{"formula": "CoCeGe", "sg": "P4/nmm, tetragonal", "xc": "DFT (r2SCAN)", "d ln M/d ln V": 1.23, "bulk modulus (K) [GPa]": 70.6}
{"formula": "PtFeNb6", "sg": "Pm-3, cubic", "xc": "DFT (r2SCAN)", "d ln M/d ln V": 1.41, "bulk modulus (K) [GPa]": 196}
{"formula": "Ni2CoTi3", "sg": "P-3m1, trigonal", "xc": "DFT (r2SCAN)", "d ln M/d ln V": 2.81, "bulk modulus (K) [GPa]": 158}
{"formula": "TiSbS3", "sg": "Pnma", "xc": "r²SCAN+rVV10", "d ln M/d ln V": 0.30, "bulk modulus (K) [GPa]": 37.5}